{"formula": "germanium disulphide", "sg": "P6_3mc, No. 186", "case": "element: Ge", "xc": "r2SCAN+rVV10, harmonic", "RMS displacement of Ge along one axis at 298 K (r2SCAN) [Å]": 0.102}
{"formula": "SrMg4Ge2", "sg": "P4_2/mnm, No. 136", "xc": "r2SCAN, harmonic", "RMS displacement of Ge along one axis at 298 K (r2SCAN) [Å]": 0.0985}
{"formula": "ScGeSi", "sg": "Cmcm", "xc": "r2SCAN, harmonic", "RMS displacement of Ge along one axis at 298 K (r2SCAN) [Å]": 0.0843}
{"formula": "Ni3Ge2", "sg": "Pnma, No. 62", "xc": "r2SCAN, harmonic", "RMS displacement of Ge along one axis at 298 K (r2SCAN) [Å]": 0.08}